Calculated properties

Calculations on a (110) slab of PtTa$_2$ (space group #139) (9.9 Å film) with EAM (force field) yield a γ$_{surf}$ of 2.00 J/m2.